DFT results

## Mg3Be4As4Se (#166)
r2SCAN+rVV10 results
energy of formation: -0.61 eV per atom

## BiSnSbO6 (#149)
hybrid DFT (HSE06) results
calculated least direct gap: 3.88 eV